- H-terminated Si(100)-(2×1), one H per surface dimer atom, bis(cyclopentadienyl)ruthenium adsorbed, surface cell area 1.18 nm², p = 10 Pa: transition-state theory on r2SCAN+rVV10 (remark: not checked against measurements) log10 of the equilibrium fractional coverage by the intact molecule, ignoring reactions (250 °C) -7.7
- (0001)-oriented wurtzite ZnO with a hydroxyl-terminated surface carrying 5.6 bridged OH groups/nm², MoO2Cl2 adsorbed, surface cell area 1.08 nm², p = 10 Pa: transition-state theory on HSE06-D3(BJ)//r2SCAN+rVV10 (remark: not checked against measurements; includes a rearrangement of the surface; the polar slab has an unscreened field) log10 of the equilibrium fractional coverage by the intact molecule, ignoring reactions (250 °C) 0.0
- methylated a-SiO2 representing SiOCH, with surface densities of 2.8 nm⁻² for Si-CH3 and 1.4 nm⁻² for OH, dicarbonyl(cyclopentadienyl)(ethyl)ruthenium adsorbed on a full inhibitor layer of bis(dimethylamino)dimethylsilane (bound by SiMe2(NMe2)2 + H* → SiC4H12N* + C2H7N; 0.7 per nm²), surface cell area 1.45 nm², p = 10 Pa: transition-state theory on r2SCAN+rVV10 (remark: not checked against measurements; one patch of a glass that a learned potential made; the slab may have a lower form; with estimated vibrations) log10 of the equilibrium fractional coverage by the intact molecule, ignoring reactions (250 °C) -8.5
- amorphous TiO2 with 4.1 OH per nm², tricarbonyl(trimethylenemethane)ruthenium adsorbed on a full inhibitor layer of acetic acid (bound by AcOH + OH* → C2H3O2* + H2O; 4.1 per nm²), 1.46 nm² cell, gas at 10 Pa: transition-state theory on HSE06-D3(BJ)//r2SCAN+rVV10 (remark: not checked against measurements; one patch of a glass that a learned potential made; with estimated vibrations) log10 of the equilibrium fractional coverage by the intact molecule, ignoring reactions (250 °C) -5.8